Compound & Symmetry & Functional & Energy separation between the two highest valence bands [eV] \\
\hline
Hf(BH4)4 & P-43m & r²SCAN+rVV10 & 0.39 \\
RbGeBr2Cl & P4/mmm & r²SCAN+rVV10 & 2.55 \\
Br6 K1 Sb1 Tl2 & R3, rhombohedral & r²SCAN+rVV10 & 0.46 \\
Na1 P2 S6 Sb1 & P2$_1$, monoclinic & r²SCAN & 0.09 \\
C$_6$H$_8$N$_{12}$Zn & P$\bar{1}$, triclinic & r²SCAN+rVV10 & 0.07 \\
Be1 O4 Y2 & Pnma, orthorhombic & r²SCAN & 0.00 \\
C12H6N18ORb2 & C2/c & r²SCAN+rVV10 & 0.00 \\
Ag1 S1 Te1 Y1 & P2$_1$, monoclinic & r²SCAN+rVV10 & 0.48 \\
cubic perovskite rubidium magnesium fluoride & - & r²SCAN & 0.00 \\
Ag1 Bi1 Cd1 F6 & P$\bar{6}$, hexagonal & r²SCAN & 0.00 \\
SrYON & Pbcm & r²SCAN & 0.19 \\
CsN$_3$O$_4$ (cesium dinitramide) & Pca2$_1$, orthorhombic & r²SCAN & 0.00 \\